First-principles data

Crystal; Symmetry; Functional; Result
NaFeCl14; #1; r2SCAN+rVV10; "number of 3d electrons per iron atom in filled states 6.0; iron 3d band centre (filled states only, valence band top at zero) -3.99 eV; number of 3p electrons per chlorine atom in filled states 5.1; chlorine 3p band centre (filled states only, valence band top at zero) -2.24 eV"
TiNb2Ga; #123; r2SCAN; "real part of the dielectric function at 633 nm 0.27; optical dielectric constant (imaginary part, 633 nm) 32"
RbAgCeF6; #149; HSE06; "calculated smallest direct band-gap energy Eg,dir 3.03 eV; calculated band gap including spin-orbit coupling 2.86 eV; calculated direct gap Eg,dir with spin-orbit coupling included 2.86 eV"
FePd14Pt; #38; r2SCAN; "iron electric field gradient (Vzz) -1.80 ×10²¹ V/m²; electric field gradient asymmetry η at the iron nucleus 0.78"
SrIn2Se4; #97; r2SCAN+rVV10; "ab-plane effective electron mass 0.51 mₑ; electron m* (∥ c) 0.17 mₑ"
Pt2ZrIn; #194; r2SCAN; "abs(CQ) for In 396 MHz; frequency of the uppermost In NQR line 66.1 MHz"
Na2Zn3(SeO3)4; #15; r2SCAN shifted to the HSE06 gap; "n (λ = 589 nm, E nearly ⊥ bc) 1.76; n (λ = 589 nm, E at 6° to c) 1.84; index of refraction for b-polarized light (589 nm) 1.86"
Y2RhGe2; #12; r2SCAN; V/N 20.6 Å³/atom
Ag3ClF4; #9; r2SCAN; "chlorine electric field gradient (Vzz) -8.44 ×10²¹ V/m²; electric field gradient asymmetry η at the chlorine nucleus 0.55; abs(CQ) for Cl 16.7 MHz; frequency of the uppermost Cl NQR line 8.75 MHz"
Cs8At3Cl4; #12; r2SCAN+rVV10; "magnetisation μ0M 0.014 T; Fermi-level spin polarization 40 %"
BaNi2InSn; P4/nmm; r2SCAN; "ε2 at 0.5 eV excluding the intraband (Drude) term 66; ε2 at 0.75 eV excluding the intraband (Drude) term 41; ε2 at 1 eV excluding the intraband (Drude) term 26; ε2 at 1.25 eV excluding the intraband (Drude) term 20; ε2 at 1.5 eV excluding the intraband (Drude) term 16; ε2 at 2 eV excluding the intraband (Drude) term 13"
Rb2CuPu3O12; #2; r2SCAN+U; "mean Bader atomic volume of rubidium 30.3 Å3; mean Bader atomic volume of copper 9.1 Å3; mean Bader atomic volume of plutonium 13.7 Å3; mean Bader atomic volume of oxygen 16.1 Å3"